- amorphous In-Ga-Zn oxide (In:Ga:Zn = 1:1:2), hydroxyl's O at interstitial H (charge -1; with two electrons trapped on metals): LAK on r²SCAN geometries (remark: such values missed their lab check; a learned potential made the glass; most sites may ionize in a larger cell; some sites aren't minima in HSE06; most sites include a lasting rearrangement of the glass; most sites are probably less stable than at charge +1) average magnitude of C_Q = e²qQ/h for ¹⁷O across 33 sites 5.66 MHz, lowest absolute value of C_Q(¹⁷O) across 33 sites 3.16 MHz, 33-site maximum of the magnitude of C_Q = eQV_zz/h for O-17 7.25 MHz, spread (1 s.d.) in the absolute value of the nuclear quadrupole coupling constant C_Q of ¹⁷O among 33 sites 1.02 MHz, absolute value of C_Q(¹⁷O), averaged over the 3 sites with 1 Ga + 1 Zn coordination 5.74 MHz, absolute value of C_Q(¹⁷O), averaged over the 3 sites with 2 In + 1 Ga coordination 5.00 MHz